DFT results

Q: What does r2SCAN give for an In atom (bonded to 5 O; 3.53 Å from the defect) at an O vacancy (charge 0; the missing O was bonded to 2 In and 1 Ga; nearest metals Ga at 1.5 Å, In at 1.6 Å, In at 2.3 Å, In at 3.2 Å and In at 3.5 Å) in amorphous In-Ga-Zn oxide (In:Ga:Zn = 10:1:1) (remark: such values missed their lab check, which had only other elements; a learned potential made the glass)?
A: The quadrupole coupling constant C_Q of ¹¹⁵In is -217 MHz and the electric field gradient asymmetry parameter is 0.60.

Q: What does harmonic transition-state theory on RPBE//rev-vdW-DF2 give for the dissociation of adsorbed RhCl(PF₃)₂ into adsorbed Rh(PF₃)₂ and Cl on Cl-precovered Rh(211) (5.6 Cl atoms per nm²) (periodic surface cell of 1.78 square nanometres) (remark: the saddle has no imaginary mode on a rigid slab; may be too fast, as any rise to the separated fragments isn't counted)?
A: The log10 of the reactive sticking coefficient at 300 °C, neglecting site blocking by the layer is -5.7.